{"compound": "FeV2B2", "space_group": "#127", "system": "dilute-limit Sb incorporation", "method": "r2SCAN", "Sb solution energy E_sol [eV]": 3.19, "Sb solution enthalpy at saturation [eV]": 3.19, "misfit volume of Sb [Å3]": 9.0}
{"compound": "PtSi2", "space_group": "#58", "system": "dilute-limit Sb incorporation", "method": "r2SCAN", "Sb solution energy E_sol [eV]": 0.46, "Sb solution enthalpy at saturation [eV]": 0.63, "misfit volume of Sb [Å3]": 9.2}
{"compound": "FeTiGe2", "space_group": "#55", "system": "dilute-limit Sb incorporation", "method": "r2SCAN", "Sb solution energy E_sol [eV]": 0.62, "Sb solution enthalpy at saturation [eV]": 0.62, "misfit volume of Sb [Å3]": 6.8, "enthalpy of solution at saturation relative to that from the pure element [eV]": 0.00}
{"compound": "Co2N (dicobalt nitride)", "space_group": "#58", "system": "dilute-limit Sb incorporation", "method": "r2SCAN", "Sb solution energy E_sol [eV]": 3.58, "Sb solution enthalpy at saturation [eV]": 3.77, "misfit volume of Sb [Å3]": 13.9}
{"compound": "Ti8C2N", "space_group": "#12", "system": "dilute-limit Sb incorporation", "method": "r2SCAN", "Sb solution energy E_sol [eV]": 1.06, "Sb solution enthalpy at saturation [eV]": 2.83, "misfit volume of Sb [Å3]": 3.4}
{"compound": "ordered Hf0.25Zr0.75C", "space_group": "#221", "system": "dilute-limit Sb incorporation", "method": "r2SCAN", "Sb solution energy E_sol [eV]": 4.09, "Sb solution enthalpy at saturation [eV]": 4.57, "misfit volume of Sb [Å3]": 22.3}
{"compound": "MoSi", "space_group": "#129", "system": "dilute-limit Sb incorporation", "method": "r2SCAN", "Sb solution energy E_sol [eV]": 1.43, "Sb solution enthalpy at saturation [eV]": 1.43, "misfit volume of Sb [Å3]": 9.0}
{"compound": "Hf5CN4", "space_group": "#166", "system": "dilute-limit Sb incorporation", "method": "r2SCAN", "Sb solution energy E_sol [eV]": 4.71, "Sb solution enthalpy at saturation [eV]": 4.71, "misfit volume of Sb [Å3]": 6.2}
{"compound": "ZrSi2-type hafnium disilicide", "system": "dilute-limit Sb incorporation", "method": "r2SCAN", "Sb solution energy E_sol [eV]": 1.19, "Sb solution enthalpy at saturation [eV]": 1.19, "misfit volume of Sb [Å3]": 10.1}
{"compound": "V2Nb2C3", "space_group": "#12", "system": "dilute-limit Sb incorporation", "method": "r2SCAN", "Sb solution energy E_sol [eV]": 5.34, "Sb solution enthalpy at saturation [eV]": 5.67, "misfit volume of Sb [Å3]": 4.3}
{"compound": "YGe2", "space_group": "#65", "system": "dilute-limit Sb incorporation", "method": "r2SCAN", "Sb solution energy E_sol [eV]": -0.42, "Sb solution enthalpy at saturation [eV]": 0.32, "misfit volume of Sb [Å3]": 8.0}